We ran PW91 on an Al atom occupying a C lattice site (AlC) in calcite CCaO3 (dopant: Al, 25%) and found that its calculated widest band gap in the vicinity of the Fermi level is 4.126 eV and its calculated energy of the lowest unoccupied state relative to the highest occupied state is 0.000 eV.
When Rb3CuO2 (P21/c) is calculated with PBEsol, the calculated widest band gap in the vicinity of the Fermi level is 1.450 eV and the calculated energy of the lowest unoccupied state relative to the highest occupied state is 1.450 eV.
When a neutral Zn-on-Sn antisite defect (ZnSn) (site 2 of 2) in O4Sn3Zn (#25) (32-atom supercell) is calculated with PBEsol+D3, the calculated widest band gap in the vicinity of the Fermi level is 0.862 eV and the calculated energy of the lowest unoccupied state relative to the highest occupied state is 0.862 eV.
We ran PBEsol on a Cu atom occupying a Zn lattice site (CuZn) in N2SiZn (#156) (substitution level 1/9) (remark: doubtful: the moment doesn't fit the electron count, so bands are partly filled on this k-mesh) and found that its calculated widest band gap in the vicinity of the Fermi level is 0.385 eV and its calculated energy of the lowest unoccupied state relative to the highest occupied state is 0.000 eV.
When a Ge atom occupying a Ga lattice site (GeGa) (site 3 of 3) in ordered Al0.5Ga0.5As (#8) (substitution level 1/9) is calculated with PBEsol, the calculated widest band gap in the vicinity of the Fermi level is 0.359 eV and the calculated energy of the lowest unoccupied state relative to the highest occupied state is 0.000 eV.
We ran HSE06@PBE on Ga2Al3P4As (Cm) and found that its calculated widest band gap in the vicinity of the Fermi level is 2.203 eV and its calculated energy of the lowest unoccupied state relative to the highest occupied state is 2.203 eV.
We ran PBEsol+D3(BJ) on ordered AlP0.5As0.5 (#156) and found that its calculated widest band gap in the vicinity of the Fermi level is 1.471 eV and its calculated energy of the lowest unoccupied state relative to the highest occupied state is 1.471 eV.
We ran rev-vdW-DF2 on a Br atom occupying a S lattice site (BrS) (site 3 of 4) in ordered In0.25Ga0.75S (#156) (substitution level 1/16) (remark: doubtful: the moment doesn't fit the electron count, so bands are partly filled on this k-mesh) and found that its calculated widest band gap in the vicinity of the Fermi level is 0.834 eV and its calculated energy of the lowest unoccupied state relative to the highest occupied state is 0.000 eV.
When Cu2GaO4Sc (#164) is calculated with vdW-DF-C09, the calculated widest band gap in the vicinity of the Fermi level is 0.892 eV and the calculated energy of the lowest unoccupied state relative to the highest occupied state is 0.892 eV.
When a neutral O vacancy (VO) (site 5 of 5) in ordered Mg0.4Zn0.6O (#160) (30-atom supercell) is calculated with LDA, the calculated widest band gap in the vicinity of the Fermi level is 0.880 eV and the calculated energy of the lowest unoccupied state relative to the highest occupied state is 0.880 eV. In the lab, Mg0.4Zn0.6O (alloy, wurtzite, P63mc) shows an optical gap of 4.35 eV (film, 298 K, direct-gap plot, excitonic edge, barrier layer, optical transmittance).
We ran HSE06 on ordered Hf0.5Zr0.5S2 (#164) and found that its calculated widest band gap in the vicinity of the Fermi level is 1.459 eV and its calculated energy of the lowest unoccupied state relative to the highest occupied state is 1.459 eV.
We ran PBEsol on a neutral Sc vacancy (VSc) (site 4 of 4) in Al2N7Sc4Y (#8) (42-atom supercell) and found that its calculated widest band gap in the vicinity of the Fermi level is 0.654 eV and its calculated energy of the lowest unoccupied state relative to the highest occupied state is 0.000 eV.